DFT results

Formula & Space group & Case & Method & Remark & Result \\
\hline
W(110) (clean surface) & - & C atom (bonded to H and 2 C, and to W of the surface; one of 2 alike) of intact adsorbed benzotriazole, adsorbed at a surface density of 0.88 × 10¹⁴ per cm² & PBEsol ΔSCF on r²SCAN+rVV10 geometries & not checked against measurements & core-level C 1s binding-energy shift (relative to C bonded to H and 2 C in gaseous benzotriazole, a mean over 2 such atoms, after adding the adsorbate-free surface's work function) -1.62 eV \\
rutile GeO2 & P42/mnm & Ta on Ge's site, in its lowest form at each charge & HSE06 hybrid DFT & not checked against measurements & relaxation volume of the defect with charge 0 8.2 Å³ \\